Formula & Case & Theory & Remark & Ionization potential [eV] \\
\hline
BiSbSeTe2 & sheet, two layers, turned 180°, Te over Se & PBEsol+D3 & doubtful & 4.7 \\
molybdenum ditelluride & sheet, two layers, turned 180°, Te over a hollow & GGA-PBE & - & 4.8 \\
GaInTe$_{2}$ & sheet & PBE+D3(BJ) & doubtful & 5.3 \\
tin(IV) selenide & sheet, two layers, turned 180°, Se over Se & r2SCAN+D3(BJ) & - & 6.3 \\